{"formula": "ScTiN2", "sg": "R-3m", "xc": "DFT (r2SCAN)", "volume [Å³ per atom]": 10.3}
{"formula": "hexagonal B2Ir3La", "sg": "#191", "xc": "r2SCAN+rVV10", "formation energy [eV per atom]": -0.70}
{"formula": "rhombohedral germanium diiodide (GeI2)", "sg": "#166", "case": "interstitial H atom (H(i))", "xc": "the study of a defect in DD-RSH-CAM (on r2SCAN+rVV10's structures)", "defect's donor level by DD-RSH-CAM, below the conduction-band bottom [eV]": 1.59, "defect's acceptor level by DD-RSH-CAM, above the valence-band top [eV]": 1.27, "defect's deepest level by DD-RSH-CAM, from the nearer band edge [eV]": 1.27}
{"formula": "monoclinic HfLu2", "sg": "#12", "xc": "DFT (r2SCAN)", "magnetic moment [μB per atom]": 0.18}
{"formula": "SrCdGeS4", "sg": "Ama2", "xc": "DFT (r2SCAN)", "volume [Å³ per atom]": 24.8}
{"formula": "monoclinic BiCl6Cs2K", "sg": "#14", "xc": "r2SCAN+rVV10", "density [g/cm³]": 3.49, "energy above competing phases [meV/atom]": 7, "cohesive energy [eV/atom]": 3.24}
{"formula": "hexagonal Cu2La3Si4", "sg": "#189", "xc": "DFT (r2SCAN)", "formation energy [eV per atom]": -0.77}
{"formula": "rhombohedral ordered Na0.2Li0.8Cl", "sg": "#166", "xc": "DFT (r2SCAN)", "density [g/cm³]": 2.13, "energy above competing phases [meV/atom]": 10, "cohesive energy [eV/atom]": 3.45}
{"formula": "Be-doped BP (10^20.35 cm⁻³) grown at 1100 °C with an anion share of 0.45", "xc": "VASP (PBEsol with hybrid band edges)", "remark": "in holes, at the solubility limit", "log10 of the doping limit per cm³": 18.71}
{"formula": "cubic Au2CaLu", "sg": "#225", "xc": "DFT (r2SCAN)", "magnetic moment [μB per atom]": 0.00}
{"formula": "monoclinic Cl3Na5Te", "sg": "#8", "xc": "r2SCAN+rVV10", "formation energy [eV per atom]": -1.67}
{"formula": "monoclinic Cl7Pb2Tl", "sg": "#11", "case": "(001) facet", "xc": "HSE06, with the vacuum from r2SCAN+rVV10", "ionisation energy by HSE06 [eV]": 8.65, "electron affinity by HSE06 [eV]": 5.62}
{"formula": "Pt3Ag on Ru(0001) at 120 °C and −1.5% strain", "xc": "Our DFT code (PBE)", "lowest exchange energy with the second layer [eV]": 1.09, "M-CO stretch of atop CO [cm⁻¹]": 470, "C-O stretch of atop CO [cm⁻¹]": 2046}
{"formula": "trigonal CLu3Na", "sg": "#164", "xc": "r2SCAN+rVV10", "magnetic moment [μB per atom]": 0.00}
{"formula": "monoclinic Li2NiO3", "sg": "#12", "xc": "hybrid DFT (HSE06)", "theoretical least direct gap [eV]": 3.19}
{"formula": "tetragonal CuNi5Si2", "sg": "#123", "xc": "DFT (PBE)", "formation energy [eV per atom]": -0.39}